DFT results

We ran r²SCAN+rVV10 on bis(acetylacetonato)dicarbonylruthenium adsorbed on a-Si3N4 with an areal density of 4.3 per nm² for NH2 and 4.3 per nm² for NH (cell footprint 2.33 nm²) (remark: one patch of a glass that a learned potential made; the slab has a lower form) and found that its nearest-neighbour distance from the molecule's O to surface H is 2.22 angstrom and its q_Bader of the adsorbed molecule is -0.04 e.